First-principles data

Formula & Case & Method & Distance from B to Si (the nearest Si) [Å] & Stretching force constant between B and Si (the nearest Si) [eV/Å²] & Distance from B to Ge (the nearest Ge) [Å] & Stretching force constant between B and Ge (the nearest Ge) [eV/Å²] & Distance from B to Ge (the 2nd to 4th nearest Ge) [Å] & Stretching force constant between B and Ge (the 2nd to 4th nearest Ge) [eV/Å²] \\
\hline
zincblende GeSi & interstitial B (B(i)), ordered host, defect in charge state +1 & r2SCAN & 2.02 & 8.8 & 2.15 & 5.9 & 2.34 & 1.8 \\